Within PBEsol, the (1 1 0) orthorhombic NiPtZn₂ surface (space group Pmmm) (4.3 Å film) is found to have an average nearest-neighbour interatomic distance of 2.482 angstrom, a geometric slab thickness excluding atomic radii of 2.520 angstrom and a closest atom–atom distance of 2.438 angstrom.